Computed values

| Formula | Space group | Case | Method | Result |
|---|---|---|---|---|
| ZnIr2Ni | C2/m | 193Ir Mössbauer resonance | DFT-r2SCAN | quadrupole splitting (Ir) 0.93 mm/s; field gradient Vzz (Ir) 6.01 ×10²¹ V/m²; field gradient's asymmetry (Ir) 0.02 |
| IrRhSe6 | P-1 | 193Ir Mössbauer resonance | DFT-r2SCAN | quadrupole splitting (Ir) 1.28 mm/s; field gradient Vzz (Ir) 7.67 ×10²¹ V/m²; field gradient's asymmetry (Ir) 0.73 |
| BiAuPd4Mg2 | R-3m | 197Au Mössbauer resonance | DFT-r2SCAN | quadrupole splitting (Au) -0.25 mm/s; field gradient Vzz (Au) -2.37 ×10²¹ V/m²; field gradient's asymmetry (Au) 0.00 |
| Sr2Au3Zn6 | P-62m | 197Au Mössbauer spectrum | DFT-r2SCAN | quadrupole splitting (Au) -2.40 mm/s; field gradient Vzz (Au) -19.9 ×10²¹ V/m²; field gradient's asymmetry (Au) 0.93 |
| AuMn2N | P21/m | 197Au Mössbauer resonance | DFT-r2SCAN | quadrupole splitting (Au) 0.74 mm/s; field gradient Vzz (Au) 6.78 ×10²¹ V/m²; field gradient's asymmetry (Au) 0.44 |
| SnIn2Au2Ag7 | Imm2 | 197Au Mössbauer resonance | DFT-r2SCAN | quadrupole splitting (Au) -1.38 mm/s; field gradient Vzz (Au) -12.1 ×10²¹ V/m²; field gradient's asymmetry (Au) 0.69 |
| Au2CuKS2 | C2/m | 197Au Mössbauer resonance | r²SCAN+rVV10 | quadrupole splitting (Au) -4.67 mm/s; field gradient Vzz (Au) -44.0 ×10²¹ V/m²; field gradient's asymmetry (Au) 0.10 |
| Ga3IrMg3Ge2 | P-62m | 193Ir Mössbauer resonance | DFT-r2SCAN | quadrupole splitting (Ir) 1.91 mm/s; field gradient Vzz (Ir) 12.4 ×10²¹ V/m²; field gradient's asymmetry (Ir) 0.00 |
| Sr8PtAu2 | C2/m | 197Au Mössbauer spectrum | DFT-r2SCAN | quadrupole splitting (Au) -1.25 mm/s; field gradient Vzz (Au) -11.6 ×10²¹ V/m²; field gradient's asymmetry (Au) 0.29 |
| GaZn4Ir | C2/c | 193Ir Mössbauer resonance | DFT-r2SCAN | quadrupole splitting (Ir) 1.24 mm/s; field gradient Vzz (Ir) 7.99 ×10²¹ V/m²; field gradient's asymmetry (Ir) 0.19 |
| Ga2IrMg6 | P-62m | 193Ir Mössbauer resonance | DFT-r2SCAN | quadrupole splitting (Ir) -0.23 mm/s; field gradient Vzz (Ir) -1.48 ×10²¹ V/m²; field gradient's asymmetry (Ir) 0.00 |
| InIrLa2 | Cmcm | 193Ir Mössbauer resonance | DFT-r2SCAN | quadrupole splitting (Ir) -7.67 mm/s; field gradient Vzz (Ir) -49.6 ×10²¹ V/m²; field gradient's asymmetry (Ir) 0.13 |
| Al3AuV12 | Pmmm | 197Au Mössbauer resonance | DFT-r2SCAN | quadrupole splitting (Au) 0.24 mm/s; field gradient Vzz (Au) 1.95 ×10²¹ V/m²; field gradient's asymmetry (Au) 0.98 |
| IrRuTi2 | P4/mmm | 193Ir Mössbauer resonance | DFT-r2SCAN | quadrupole splitting (Ir) -1.67 mm/s; field gradient Vzz (Ir) -10.8 ×10²¹ V/m²; field gradient's asymmetry (Ir) 0.00 |
| IrNi2Sc8 | C2/m | 193Ir Mössbauer resonance | DFT-r2SCAN | quadrupole splitting (Ir) 2.29 mm/s; field gradient Vzz (Ir) 14.0 ×10²¹ V/m²; field gradient's asymmetry (Ir) 0.61 |
| IrRhLa4Te2 | P2/m | 193Ir Mössbauer resonance | r²SCAN+rVV10 | quadrupole splitting (Ir) -1.59 mm/s; field gradient Vzz (Ir) -10.2 ×10²¹ V/m²; field gradient's asymmetry (Ir) 0.30 |
| NiIr4CuGa2 | P4/mmm | 193Ir Mössbauer spectrum | DFT-r2SCAN | quadrupole splitting (Ir) 0.58 mm/s; field gradient Vzz (Ir) 3.56 ×10²¹ V/m²; field gradient's asymmetry (Ir) 0.57 |
| Al3AuCo2Zr3 | P-62m | 197Au Mössbauer resonance | DFT-r2SCAN | quadrupole splitting (Au) 2.96 mm/s; field gradient Vzz (Au) 27.9 ×10²¹ V/m²; field gradient's asymmetry (Au) 0.00 |
| AuAgScCa | P4mm | 197Au Mössbauer resonance | DFT-r2SCAN | quadrupole splitting (Au) -0.90 mm/s; field gradient Vzz (Au) -8.48 ×10²¹ V/m²; field gradient's asymmetry (Au) 0.00 |
| Ga2IrNi3 | P2/m | 193Ir Mössbauer resonance | DFT-r2SCAN | quadrupole splitting (Ir) -1.07 mm/s; field gradient Vzz (Ir) -6.87 ×10²¹ V/m²; field gradient's asymmetry (Ir) 0.28 |
| C20H22AuF6N2O6Sb | P-1 | 197Au Mössbauer spectrum | r²SCAN+rVV10 | quadrupole splitting (Au) -6.65 mm/s; field gradient Vzz (Au) -62.2 ×10²¹ V/m²; field gradient's asymmetry (Au) 0.20 |
| Ga4AuNi3La2 | P-4m2 | 197Au Mössbauer resonance | DFT-r2SCAN | quadrupole splitting (Au) 0.53 mm/s; field gradient Vzz (Au) 5.03 ×10²¹ V/m²; field gradient's asymmetry (Au) 0.00 |
| AuPt2Hf2 | P4/mbm | 197Au Mössbauer resonance | DFT-r2SCAN | quadrupole splitting (Au) 2.89 mm/s; field gradient Vzz (Au) 27.3 ×10²¹ V/m²; field gradient's asymmetry (Au) 0.00 |
| Y2IrGa6 | C2/m | 193Ir Mössbauer spectrum | DFT-r2SCAN | quadrupole splitting (Ir) 1.25 mm/s; field gradient Vzz (Ir) 8.13 ×10²¹ V/m²; field gradient's asymmetry (Ir) 0.01 |
| Ba3NiRuIrO9 | P-3m1 | 193Ir Mössbauer spectrum | DFT-r2SCAN | quadrupole splitting (Ir) 1.63 mm/s; field gradient Vzz (Ir) 10.6 ×10²¹ V/m²; field gradient's asymmetry (Ir) 0.00 |
| Au2Cs6HCl3 | C2/m | 197Au Mössbauer resonance | r²SCAN+rVV10 | quadrupole splitting (Au) -0.03 mm/s; field gradient Vzz (Au) -0.29 ×10²¹ V/m²; field gradient's asymmetry (Au) 0.45 |
| IrAu3Zn4 | P4/mmm | 193Ir Mössbauer spectrum | DFT-r2SCAN | quadrupole splitting (Ir) 0.98 mm/s; field gradient Vzz (Ir) 6.37 ×10²¹ V/m²; field gradient's asymmetry (Ir) 0.00 |
| GaAuLa6 | I4/mmm | 197Au Mössbauer resonance | DFT-r2SCAN | quadrupole splitting (Au) -0.65 mm/s; field gradient Vzz (Au) -6.09 ×10²¹ V/m²; field gradient's asymmetry (Au) 0.00 |
| AuAgLi2I4 | I-42m | 197Au Mössbauer resonance | r²SCAN+rVV10 | quadrupole splitting (Au) -0.04 mm/s; field gradient Vzz (Au) -0.34 ×10²¹ V/m²; field gradient's asymmetry (Au) 0.00 |
| Co8Au | I4/mmm | 197Au Mössbauer spectrum | DFT-r2SCAN | quadrupole splitting (Au) 0.23 mm/s; field gradient Vzz (Au) 2.18 ×10²¹ V/m²; field gradient's asymmetry (Au) 0.00 |
| AuFr3Po | P63/m | 197Au Mössbauer resonance | r²SCAN+rVV10 | quadrupole splitting (Au) -5.20 mm/s; field gradient Vzz (Au) -49.1 ×10²¹ V/m²; field gradient's asymmetry (Au) 0.00 |
| AuPdMg4La2 | Amm2 | 197Au Mössbauer resonance | DFT-r2SCAN | quadrupole splitting (Au) 3.17 mm/s; field gradient Vzz (Au) 29.5 ×10²¹ V/m²; field gradient's asymmetry (Au) 0.29 |